Calculated properties

Q: What does r2SCAN-L give for Pd4Cu3Ge (I4/mmm) (remark: doubtful: it includes the strain energy of another functional's geometry)?
A: The ΔE$_f$ is -0.2 eV atom⁻¹.

Task: estimate the PBEsol result for rhombohedral Sr$_4$N$_2$FCl (R$\bar{3}$m, #166).
Answer: ΔE$_f$ -1.7 eV atom⁻¹

Q: What does PBEsol give for Pb2NaCuS2F2 (P-4m2)?
A: The ΔE$_f$ is -1.2 eV atom⁻¹.

Q: What does PBEsol give for cubic IrV (Pm$\bar{3}$m, #221)?
A: The ΔE$_f$ is -0.2 eV atom⁻¹.

Task: estimate the r2SCAN result for triclinic Pd$_4$V$_3$Ta (P$\bar{1}$, #2).
Answer: ΔE$_f$ -0.2 eV atom⁻¹

Q: What does MACE-MPA-0+D3(BJ) (machine-learned potential) give for carbon dioxide-III?
A: The ΔE$_f$ is -1.5 eV atom⁻¹.

Task: estimate the LDA result for Sc2BiSbTe6 (Cm) (remark: doubtful: it includes the strain energy of another functional's geometry).
Answer: ΔE$_f$ -0.7 eV atom⁻¹

Q: What does r2SCAN give for orthorhombic AlCuTi (Imma, #74)?
A: The ΔE$_f$ is -0.4 eV atom⁻¹.

Task: estimate the HSE06 result for Sn4CdSe2Te3 (R3m).
Answer: ΔE$_f$ -0.3 eV atom⁻¹

Q: What does SCAN+rVV10 give for TaVPt2Se8 (P-1) (remark: doubtful: it includes the strain energy of another functional's geometry)?
A: The ΔE$_f$ is -0.6 eV atom⁻¹.

Task: estimate the SevenNet-0 (machine-learned potential) result for trigonal MgBa$_2$S$_3$ (P$\bar{3}$m1, #164).
Answer: ΔE$_f$ -1.8 eV atom⁻¹

Q: What does MACE-MPA-0 (machine-learned potential) give for tetragonal Mn$_5$Si$_2$Al (I4/mmm, #139)?
A: The ΔE$_f$ is -0.3 eV atom⁻¹.